Computed values

## BaPd2As [I41/amd]
r2SCAN+rVV10 results
bulk resistivity times mean free path along the axis where the product is largest: 55.7 ×10⁻¹⁶ Ω m²

## La$_{2}$Rh$_{3}$AgAs$_{4}$ [P$\bar{4}$m2, tetragonal]
r2SCAN meta-GGA results
bulk resistivity times mean free path along the axis where the product is largest: 39.1 ×10⁻¹⁶ Ω m²

## Pr$_{3}$TiSb$_{5}$ [P6$_{3}$/mcm, hexagonal]
r2SCAN+rVV10 results
bulk resistivity times mean free path along the axis where the product is largest: 53.3 ×10⁻¹⁶ Ω m²

## CaBi$_{2}$F$_{11}$ [Ibam, orthorhombic]
r2SCAN meta-GGA results
bulk resistivity times mean free path along the axis where the product is largest: 423 ×10⁻¹⁶ Ω m²

## CaMg2Zn2In2 [R-3m]
r2SCAN meta-GGA results
bulk resistivity times mean free path along the axis where the product is largest: 27.2 ×10⁻¹⁶ Ω m²

## ThMgZn [P$\bar{6}$2m, hexagonal]
r2SCAN meta-GGA results
bulk resistivity times mean free path along the axis where the product is largest: 47.1 ×10⁻¹⁶ Ω m²

## Ca$_{2}$NiAgN [P4/mmm, tetragonal]
r2SCAN meta-GGA results
bulk resistivity times mean free path along the axis where the product is largest: 31.9 ×10⁻¹⁶ Ω m²

## FeCo$_{2}$Ga$_{4}$ [I4/mmm, tetragonal]
r2SCAN meta-GGA results
bulk resistivity times mean free path along the axis where the product is largest: 29.8 ×10⁻¹⁶ Ω m²
spin polarization of the current: -42 %